Calculated properties

| crystal | system | theory | remark | transition level above valence band of Si0.75Ge0.25 (+2/+1) [eV] | transition level above valence band of Si0.75Ge0.25 (+2/0) [eV] | transition level above valence band of Si0.75Ge0.25 (+1/0) [eV] |
|---|---|---|---|---|---|---|
| an O vacancy near the interface of SiO2 on Si0.75Ge0.25(001) strained to Si | 0.7 Å into the amorphous SiO2 from interface 2, at a site bonded to 2 Si | HISS | one site in one model; one charge is only metastable; the same calculation in HSE06 missed its lab check | -0.19 | -0.85 | -1.51 |